Compound & Symmetry & Case & Method & Remark & ²⁹Si a_iso [MHz] & ²⁹Si anisotropic hyperfine parameter b (with A∥ = a + 2b) [MHz] \\
\hline
silicon & - & Co at an interstitial site adjacent to a Zn substitutional, charge 0, spin 1/2, about Cs symmetry, nucleus: Si with 4 Si at 2.33 to 2.39 Å and 1 Co at 2.46 Å, 2.46 Å from the atom with the most spin & DD-PBE0 on HSE06 geometries & the ground state is unsure; may be spin-contaminated; the isotropic part lacks core polarization & -14.5 & 2.94 \\
4H-SiC & P63mc & vanadium (V, which isn't a vacancy) on Si's site next to interstitial F, 4H polytype, charge -2, spin 1, on the hexagonal site of Si, about Cs symmetry, nucleus: Si with 4 C at 1.82 to 1.90 Å, 3.11 Å from the atom with the most spin, mean of 2 alike & PBEsol on HSE06 geometries & the isotropic part lacks core polarization & -15.5 & -0.55 \\
alpha-quartz silica & - & Tc-for-Si substitution, charge +1, spin 1, about C2 symmetry, nucleus: Si with 4 O at 1.59 to 1.66 Å, 3.23 Å from the atom with the most spin, mean of 2 alike & HSE06 & the isotropic part lacks core polarization & -6.18 & -0.98 \\